Formula	Symmetry	Method	Remark	E − E_1T [meV atom⁻¹]
HfS2	Pa-3	revTPSS	doubtful: it includes the strain energy of another functional's geometry	274.1
hafnium diselenide	Pa-3	DFT-PBE	doubtful: it includes the strain energy of another functional's geometry	311.1
2H-chromium diselenide	-	MACE-MPA-0 (machine-learned potential)	doubtful: it includes the strain energy of another functional's geometry	42.17
ZrTe2	Pa-3	DFT (LDA)	doubtful: it includes the strain energy of another functional's geometry	312.4